DFT results

tetragonal WSi₂ (tungsten disilicide) (No. 139), Sb diffusion via vacancies, substitutional on the Si site, paired with a Si vacancy, chemical potentials limited by the elemental phases or spontaneous vacancy formation, competing compounds neglected by PBEsol on r2SCAN geometries (remark: the same calculation in r2SCAN missed its lab check; may not be converged with the cell's size; diffusion in real samples may be far faster) -> E_a for diffusion, equilibrium c_v, W-rich 1.67 eV, E_a for diffusion, equilibrium c_v, Si-rich 2.34 eV
Ti2AlC (P63/mmc), Nb migration by the vacancy mechanism, on Al's site, paired with a vacancy of Al by optB86b-vdW on r2SCAN geometries (remark: the same calculation in r2SCAN missed its lab check; an upper bound; diffusion in real samples may be far faster) -> activation energy of diffusion with equilibrium vacancies, referenced to bulk Al 3.55 eV
hexagonal VN (vanadium mononitride) (No. 187), Pd diffusion via vacancies, substitutional on the N site, paired with a N vacancy, chemical potentials limited by the elemental phases or spontaneous vacancy formation, competing compounds neglected by PBEsol on r2SCAN geometries (remark: the same calculation in r2SCAN missed its lab check; an upper bound; diffusion in real samples may be far faster) -> E_a for diffusion, equilibrium c_v, V-rich 3.39 eV, E_a for diffusion, equilibrium c_v, N-rich 6.15 eV
Ti2CN (I41/amd), Sn migration by the vacancy mechanism, an ordered alloy, on Ti's site, paired with a vacancy of Ti by r2SCAN (remark: this method missed its lab check; diffusion in real samples may be far faster) -> activation energy of diffusion with equilibrium vacancies, referenced to bulk Ti 9.70 eV
Hf (P63/mmc), Li migration by the vacancy mechanism, on Hf's site, paired with a vacancy of Hf by RPBE on r2SCAN geometries (remark: the same calculation in r2SCAN missed its lab check on differences between solutes) -> intrinsic diffusion activation energy (equilibrium vacancies) 3.10 eV, activation energy of diffusion at a fixed vacancy concentration 0.86 eV
cubic HfN (hafnium mononitride) (No. 225), Pd diffusion via vacancies, substitutional on the Hf site, paired with a Hf vacancy, chemical potentials limited by the elemental phases or spontaneous vacancy formation, competing compounds neglected by RPBE on r2SCAN geometries (remark: the same calculation in r2SCAN missed its lab check; diffusion in real samples may be far faster) -> E_a for diffusion, equilibrium c_v, Hf-rich 3.52 eV, E_a for diffusion, equilibrium c_v, N-rich 2.76 eV
hexagonal NbN (niobium mononitride) (No. 187), Au diffusion via vacancies, substitutional on the N site, paired with a N vacancy, chemical potentials limited by the elemental phases or spontaneous vacancy formation, competing compounds neglected by PBEsol on r2SCAN geometries (remark: the same calculation in r2SCAN missed its lab check; diffusion in real samples may be far faster) -> E_a for diffusion, equilibrium c_v, Nb-rich 4.29 eV, E_a for diffusion, equilibrium c_v, N-rich 6.95 eV
trigonal Ta₂N (ditantalum nitride) (No. 162), Cd diffusion via vacancies, substitutional on the Ta site, paired with a Ta vacancy, chemical potentials limited by the elemental phases or spontaneous vacancy formation, competing compounds neglected by PBEsol on r2SCAN geometries (remark: the same calculation in r2SCAN missed its lab check; diffusion in real samples may be far faster) -> E_a for diffusion, equilibrium c_v, Ta-rich 6.33 eV, E_a for diffusion, equilibrium c_v, N-rich 4.75 eV
tetragonal Ru₂Al₃ (No. 139), Ti diffusion via vacancies, substitutional on the Al site, paired with an Al vacancy, chemical potentials limited by the elemental phases or spontaneous vacancy formation, competing compounds neglected by optB86b-vdW on r2SCAN geometries (remark: the same calculation in r2SCAN missed its lab check; a lower, disordered structure isn't counted; an upper bound; diffusion in real samples may be far faster) -> E_a for diffusion, equilibrium c_v, Ru-rich 2.78 eV, E_a for diffusion, equilibrium c_v, Al-rich 3.89 eV
Zr (P63/mmc), Sn migration by the vacancy mechanism, on Zr's site, paired with a vacancy of Zr by optB86b-vdW on r2SCAN geometries (remark: the same calculation in r2SCAN missed its lab check on differences between solutes) -> intrinsic diffusion activation energy (equilibrium vacancies) 2.96 eV, activation energy of diffusion at a fixed vacancy concentration 0.79 eV
cubic ZrC (zirconium monocarbide) (No. 225), Ti diffusion via vacancies, substitutional on the Zr site, paired with a Zr vacancy, chemical potentials limited by the elemental phases or spontaneous vacancy formation, competing compounds neglected by PBEsol on r2SCAN geometries (remark: the same calculation in r2SCAN missed its lab check; a lower path may be missing; diffusion in real samples may be far faster) -> E_a for diffusion, equilibrium c_v, Zr-rich 12.06 eV, E_a for diffusion, equilibrium c_v, C-rich 11.09 eV
cubic AuAl₂ (purple gold) (No. 225), Ca diffusion via vacancies, substitutional on the Al site, paired with an Al vacancy, chemical potentials limited by the elemental phases or spontaneous vacancy formation, competing compounds neglected by PBEsol on r2SCAN geometries (remark: the same calculation in r2SCAN missed its lab check; may not be converged with the cell's size; diffusion in real samples may be far faster) -> E_a for diffusion, equilibrium c_v, Au-rich 1.70 eV, E_a for diffusion, equilibrium c_v, Al-rich 2.38 eV
orthorhombic RhSi (rhodium silicide) (No. 62), Y diffusion via vacancies, Rh-substitutional, in a pair with V_Rh, axes chosen so that c > a > b, rich limits at Δμ_i = 0 or zero vacancy formation energy, whichever is reached first, without other compounds by PBEsol on r2SCAN geometries (remark: the same calculation in r2SCAN missed its lab check; may not be converged with the cell's size; an upper bound; diffusion in real samples may be far faster) -> E_a for diffusion, equilibrium c_v, Rh-rich 3.93 eV, E_a for diffusion, equilibrium c_v, Si-rich 2.16 eV
hexagonal TaSi₂ (tantalum disilicide) (No. 180), Bi diffusion via vacancies, substitutional on the Si site, paired with a Si vacancy, chemical potentials limited by the elemental phases or spontaneous vacancy formation, competing compounds neglected by optB86b-vdW on r2SCAN geometries (remark: the same calculation in r2SCAN missed its lab check; diffusion in real samples may be far faster) -> E_a for diffusion, equilibrium c_v, Ta-rich 1.77 eV, E_a for diffusion, equilibrium c_v, Si-rich 2.45 eV
cubic RuTi (No. 221), Rh diffusion via vacancies, Rh_Ti + V_Ti start, lowest-energy pair with Rh on the Ru site, rich limits from the elemental phases or spontaneous vacancy formation, competing phases ignored by optB86b-vdW on r2SCAN geometries (remark: the same calculation in r2SCAN missed its lab check; an upper bound; diffusion in real samples may be far faster) -> E_a for diffusion, equilibrium c_v, Ru-rich 4.50 eV, E_a for diffusion, equilibrium c_v, Ti-rich 6.03 eV
tetragonal MoSi₂ (molybdenum disilicide) (No. 139), In diffusion via vacancies, substitutional on the Si site, paired with a Si vacancy, chemical potentials limited by the elemental phases or spontaneous vacancy formation, competing compounds neglected by PBEsol on r2SCAN geometries (remark: the same calculation in r2SCAN missed its lab check; may not be converged with the cell's size; diffusion in real samples may be far faster) -> E_a for diffusion, equilibrium c_v, Mo-rich 2.30 eV, E_a for diffusion, equilibrium c_v, Si-rich 3.20 eV